compound & symmetry & case & functional & result \\
\hline
SrIrAuGa2 & P4/nmm, no. 129 & Mössbauer signal from 193Ir nuclei & r2SCAN & iridium quadrupole splitting Δ -1.07 mm/s; zz component of the Ir electric-field-gradient tensor in its principal axis system -6.93 ×10²¹ V/m²; Ir-site field-gradient asymmetry parameter 0.00 \\
Rb3KAu2As2 & Pm, no. 6 & Mössbauer signal from 197Au nuclei & r2SCAN+rVV10 & gold quadrupole splitting Δ -5.48 mm/s; zz component of the Au electric-field-gradient tensor in its principal axis system -51.6 ×10²¹ V/m²; Au-site field-gradient asymmetry parameter 0.09 \\
Zr9Mo4Ir & P63/mmc & 193Ir Mössbauer spectrum & r2SCAN & iridium quadrupole splitting Δ 5.54 mm/s; zz component of the Ir electric-field-gradient tensor in its principal axis system 35.9 ×10²¹ V/m²; Ir-site field-gradient asymmetry parameter 0.00 \\
IrCl4F6 & P21/c, no. 14 & Mössbauer signal from 193Ir nuclei & r2SCAN+rVV10 & iridium quadrupole splitting Δ -1.04 mm/s; zz component of the Ir electric-field-gradient tensor in its principal axis system -6.56 ×10²¹ V/m²; Ir-site field-gradient asymmetry parameter 0.42 \\
Pt2AuZn8 & Immm, no. 71 & Mössbauer signal from 197Au nuclei & r2SCAN & gold quadrupole splitting Δ -0.95 mm/s; zz component of the Au electric-field-gradient tensor in its principal axis system -8.72 ×10²¹ V/m²; Au-site field-gradient asymmetry parameter 0.41 \\
Au2BiSb & Pmmn, no. 59 & Mössbauer signal from 197Au nuclei & r2SCAN+rVV10 & gold quadrupole splitting Δ -1.00 mm/s; zz component of the Au electric-field-gradient tensor in its principal axis system -9.28 ×10²¹ V/m²; Au-site field-gradient asymmetry parameter 0.26 \\
Y6AuSb2 & P-62m, no. 189 & Mössbauer signal from 197Au nuclei & r2SCAN+rVV10 & gold quadrupole splitting Δ 1.63 mm/s; zz component of the Au electric-field-gradient tensor in its principal axis system 15.4 ×10²¹ V/m²; Au-site field-gradient asymmetry parameter 0.00 \\
AuTiF6 & C2/m, no. 12 & Mössbauer signal from 197Au nuclei & r2SCAN+rVV10 & gold quadrupole splitting Δ -2.17 mm/s; zz component of the Au electric-field-gradient tensor in its principal axis system -20.4 ×10²¹ V/m²; Au-site field-gradient asymmetry parameter 0.17 \\
K4AuBr2Cl & P2/m, no. 10 & Mössbauer signal from 197Au nuclei & r2SCAN+rVV10 & gold quadrupole splitting Δ 0.17 mm/s; zz component of the Au electric-field-gradient tensor in its principal axis system 1.61 ×10²¹ V/m²; Au-site field-gradient asymmetry parameter 0.25 \\
Cr2Rh5Ir & Amm2, no. 38 & Mössbauer signal from 193Ir nuclei & r2SCAN & iridium quadrupole splitting Δ 0.42 mm/s; zz component of the Ir electric-field-gradient tensor in its principal axis system 2.62 ×10²¹ V/m²; Ir-site field-gradient asymmetry parameter 0.44 \\
LaAuGa & Imm2 & 197Au Mössbauer spectrum & r2SCAN & gold quadrupole splitting Δ 5.05 mm/s; zz component of the Au electric-field-gradient tensor in its principal axis system 47.6 ×10²¹ V/m²; Au-site field-gradient asymmetry parameter 0.11 \\
CaIr2In3 & Cmcm, no. 63 & Mössbauer signal from 193Ir nuclei & r2SCAN & iridium quadrupole splitting Δ -2.86 mm/s; zz component of the Ir electric-field-gradient tensor in its principal axis system -18.4 ×10²¹ V/m²; Ir-site field-gradient asymmetry parameter 0.18 \\
Zr6IrCu5 & Cmmm & 193Ir Mössbauer spectrum & r2SCAN & iridium quadrupole splitting Δ 0.30 mm/s; zz component of the Ir electric-field-gradient tensor in its principal axis system 1.94 ×10²¹ V/m²; Ir-site field-gradient asymmetry parameter 0.00 \\
PrIrGe2 & Immm, no. 71 & Mössbauer signal from 193Ir nuclei & r2SCAN & iridium quadrupole splitting Δ -2.77 mm/s; zz component of the Ir electric-field-gradient tensor in its principal axis system -16.0 ×10²¹ V/m²; Ir-site field-gradient asymmetry parameter 0.87 \\
Mg3NiIr2 & Cmmm, no. 65 & Mössbauer signal from 193Ir nuclei & r2SCAN & iridium quadrupole splitting Δ -0.62 mm/s; zz component of the Ir electric-field-gradient tensor in its principal axis system -3.98 ×10²¹ V/m²; Ir-site field-gradient asymmetry parameter 0.17 \\
Ti6FeIr & I4/mmm, no. 139 & Mössbauer signal from 193Ir nuclei & r2SCAN & iridium quadrupole splitting Δ -1.56 mm/s; zz component of the Ir electric-field-gradient tensor in its principal axis system -10.1 ×10²¹ V/m²; Ir-site field-gradient asymmetry parameter 0.00 \\
ZrIrAl5 & P4/mmm, no. 123 & Mössbauer signal from 193Ir nuclei & r2SCAN & iridium quadrupole splitting Δ 1.19 mm/s; zz component of the Ir electric-field-gradient tensor in its principal axis system 7.73 ×10²¹ V/m²; Ir-site field-gradient asymmetry parameter 0.00 \\
Mg3Au2Zn2 & Cmmm, no. 65 & Mössbauer signal from 197Au nuclei & r2SCAN & gold quadrupole splitting Δ -1.30 mm/s; zz component of the Au electric-field-gradient tensor in its principal axis system -12.2 ×10²¹ V/m²; Au-site field-gradient asymmetry parameter 0.17 \\
Mg2Pt5Au & Pbam & 197Au Mössbauer spectrum & r2SCAN & gold quadrupole splitting Δ -1.32 mm/s; zz component of the Au electric-field-gradient tensor in its principal axis system -12.4 ×10²¹ V/m²; Au-site field-gradient asymmetry parameter 0.08 \\
La4IrZn & F-43m & 193Ir Mössbauer spectrum & r2SCAN & iridium quadrupole splitting Δ 4.09 mm/s; zz component of the Ir electric-field-gradient tensor in its principal axis system 26.5 ×10²¹ V/m²; Ir-site field-gradient asymmetry parameter 0.00 \\
MnAuTe4 & P2/m & 197Au Mössbauer spectrum & r2SCAN+rVV10 & gold quadrupole splitting Δ 2.61 mm/s; zz component of the Au electric-field-gradient tensor in its principal axis system 24.1 ×10²¹ V/m²; Au-site field-gradient asymmetry parameter 0.36 \\
Sc2HfIr & Cmcm, no. 63 & Mössbauer signal from 193Ir nuclei & r2SCAN & iridium quadrupole splitting Δ 5.19 mm/s; zz component of the Ir electric-field-gradient tensor in its principal axis system 33.4 ×10²¹ V/m²; Ir-site field-gradient asymmetry parameter 0.19 \\
Ta5Au & Cmmm, no. 65 & Mössbauer signal from 197Au nuclei & r2SCAN & gold quadrupole splitting Δ -0.55 mm/s; zz component of the Au electric-field-gradient tensor in its principal axis system -4.70 ×10²¹ V/m²; Au-site field-gradient asymmetry parameter 0.80 \\
Hf2TiIr2In3 & Amm2, no. 38 & Mössbauer signal from 193Ir nuclei & r2SCAN & iridium quadrupole splitting Δ 2.97 mm/s; zz component of the Ir electric-field-gradient tensor in its principal axis system 19.1 ×10²¹ V/m²; Ir-site field-gradient asymmetry parameter 0.27 \\
V5Ru6Ir & Immm, no. 71 & Mössbauer signal from 193Ir nuclei & r2SCAN & iridium quadrupole splitting Δ -0.35 mm/s; zz component of the Ir electric-field-gradient tensor in its principal axis system -2.27 ×10²¹ V/m²; Ir-site field-gradient asymmetry parameter 0.13 \\
Y10IrSb5 & Pmc21 & 193Ir Mössbauer spectrum & r2SCAN+rVV10 & iridium quadrupole splitting Δ 1.29 mm/s; zz component of the Ir electric-field-gradient tensor in its principal axis system 7.30 ×10²¹ V/m²; Ir-site field-gradient asymmetry parameter 0.97 \\
La3Au2 & P4/mbm, no. 127 & Mössbauer signal from 197Au nuclei & r2SCAN & gold quadrupole splitting Δ 2.55 mm/s; zz component of the Au electric-field-gradient tensor in its principal axis system 23.7 ×10²¹ V/m²; Au-site field-gradient asymmetry parameter 0.29 \\
Mg8AuGa2 & Immm, no. 71 & Mössbauer signal from 197Au nuclei & r2SCAN & gold quadrupole splitting Δ -0.83 mm/s; zz component of the Au electric-field-gradient tensor in its principal axis system -7.39 ×10²¹ V/m²; Au-site field-gradient asymmetry parameter 0.63 \\
NiIrCl6 & P-31c, no. 163 & Mössbauer signal from 193Ir nuclei & r2SCAN+rVV10 & iridium quadrupole splitting Δ 0.55 mm/s; zz component of the Ir electric-field-gradient tensor in its principal axis system 3.56 ×10²¹ V/m²; Ir-site field-gradient asymmetry parameter 0.00 \\
FrAuSe2 & P4/mbm & 197Au Mössbauer spectrum & r2SCAN+rVV10 & gold quadrupole splitting Δ 2.19 mm/s; zz component of the Au electric-field-gradient tensor in its principal axis system 19.7 ×10²¹ V/m²; Au-site field-gradient asymmetry parameter 0.53 \\
Hf2CuAu & P4mm, no. 99 & Mössbauer signal from 197Au nuclei & r2SCAN & gold quadrupole splitting Δ -1.47 mm/s; zz component of the Au electric-field-gradient tensor in its principal axis system -13.9 ×10²¹ V/m²; Au-site field-gradient asymmetry parameter 0.00 \\
PdAg4Au2 & Cmmm, no. 65 & Mössbauer signal from 197Au nuclei & r2SCAN & gold quadrupole splitting Δ 1.71 mm/s; zz component of the Au electric-field-gradient tensor in its principal axis system 15.9 ×10²¹ V/m²; Au-site field-gradient asymmetry parameter 0.27 \\